Simulation summary

tetragonal (P42/nmc) ZrO2 with Be on 6.25% of the cation sites and compensating vacancies on 3.12% of the O sites, stress-free, one quasi-random Zr30Be2O62 cell / r2SCAN+rVV10 / mean Bader charge of Be 1.77 e / mean Bader charge of Zr 2.69 e / mean Bader charge of O -1.36 e
t-phase Hf0.5Zr0.5O2 (P42/nmc) with 3.12% Be (cation-site basis) and 1.56% compensating O vacancies (O-site basis), lattice-matched to the polar phase's (111) plane under 0% biaxial strain, own minimum-energy orientation, cation disorder from a single Zr16Hf15BeO63 SQS / r2SCAN+rVV10 (remark: the tetragonal cell is distorted, and is tetragonal only on average) / mean Bader charge of Be 1.76 e / mean Bader charge of Hf 2.73 e / mean Bader charge of Zr 2.69 e / mean Bader charge of O -1.36 e
t-phase HfO2 (P42/nmc) with 3.12% Be (cation-site basis) and 1.56% compensating O vacancies (O-site basis), lattice-matched to the polar phase's (111) plane under 0% biaxial strain, own minimum-energy orientation, cation disorder from a single Hf31BeO63 SQS / r2SCAN+rVV10 (remark: the tetragonal cell is distorted, and is tetragonal only on average) / mean Bader charge of Be 1.77 e / mean Bader charge of Hf 2.73 e / mean Bader charge of O -1.37 e
tetragonal (P42/nmc) ZrO2 with Be on 9.38% of the cation sites and compensating vacancies on 4.69% of the O sites, stress-free, one quasi-random Zr29Be3O61 cell / r2SCAN+rVV10 (remark: the tetragonal cell is distorted, and is tetragonal only on average) / mean Bader charge of Be 1.76 e / mean Bader charge of Zr 2.69 e / mean Bader charge of O -1.36 e
Hf0.5Zr0.5O2:Be (Pca2₁, 9.38% cation-site substitution, 4.69% of O sites vacant for charge balance), fully relaxed, single Zr15Hf14Be3O61 SQS / r2SCAN+rVV10 / mean Bader charge of Be 1.77 e / mean Bader charge of Hf 2.72 e / mean Bader charge of Zr 2.68 e / mean Bader charge of O -1.37 e